First-principles data

When Zr(cyclo[C(CH2)CHCHCHCH])(MeCp) adsorbed on Si-terminated ZrSi2(021) (axes c < a < b) is calculated with optB88-vdW//rev-vdW-DF2 (remark: the same calculation in rev-vdW-DF2 missed its lab check), the ΔE_f (vs. Zr(s), CH₄(g), H₂(g)) is 9.00 eV.
When O interstitial near the amorphous HfO₂/amorphous InGa₃Zn₂O₈ interface (0.2 Å into the amorphous InGa3Zn2O8 from interface 1, bonded to 1 Hf + 1 O + 1 Zn at charge 0, bonded to 1 Hf + 1 In + 1 Zn at charge -2, Fermi level at the VBM of amorphous InGa3Zn2O8, against O2 molecules) is calculated with HSE06 (remark: one site in one model; includes a wider rearrangement of the stack; the defect moves or rebonds away from this site; not converged with the cell's size; its depth differs with its charge; not checked against measurements), the ΔH_f (q = -2) is 4.98 eV.
We ran r2SCAN+rVV10 on S on O's site near the interface of amorphous HfO2 on monolayer MoS2 (1.4 Å into the amorphous HfO2 from interface 2, at a site bonded to 3 Hf, Fermi level at the VBM of monolayer MoS2, against orthorhombic S8 and O2 molecules) (remark: one site in one model; a nearby site is lower; a lower state of another sort isn't counted; includes a wider rearrangement of the stack; not checked against measurements) and found that its ΔH_f (q = +3) is -0.03 eV.
When CH₂CH adsorbed on the Al-terminated NiAl(100) surface is calculated with r2SCAN+rVV10//rev-vdW-DF2 (remark: the same calculation in rev-vdW-DF2 missed its lab check), the formation energy relative to CH₄(g) and H₂(g) is 1.33 eV.
We ran r2SCAN+rVV10//rev-vdW-DF2 on CH₃CNHCH₃ on the mixed cobalt/silicon-terminated CoSi₂ (110) surface (remark: the same calculation in rev-vdW-DF2 missed its lab check) and found that its formation energy E_f with respect to gaseous CH₄, NH₃ and H₂ is 2.39 eV.
When AlCl2 adsorbed on Rh(100) is calculated with RPBE//rev-vdW-DF2 (remark: the same calculation in rev-vdW-DF2 missed its lab check; some starts fell apart, so it may be short-lived), the ΔE_f (vs. Al(s), HCl(g), H₂(g)) is -3.48 eV.
When interstitial O near the Si(001)/HfO₂ interface (0.7 Å into the Si from interface 1, the upper (001) face of Si against HfO2, bonded to 2 Si at charge 0, bonded to 1 Hf + 2 Si at charge -2, Fermi level at the VBM of Si, against O2 molecules) is calculated with HISS (remark: one site in one model; not checked against measurements), the ΔH_f (q = 0) is -4.33 eV and the ΔH_f (q = -2) is -0.76 eV.
We ran optB88-vdW//rev-vdW-DF2 on Ru(chd) adsorbed on Ru(10-15) precovered with 13.3 O per nm² (1.35 nm² cell, chd: 1,3-cyclohexadiene) (remark: the same calculation in rev-vdW-DF2 missed its lab check on clean surfaces; the layer rearranges into a higher form than its reference, and a lower one may exist; the search may have missed a lower arrangement of the layer) and found that its ΔE_f (vs. Ru(s), CH₄(g), H₂(g)) is 5.22 eV.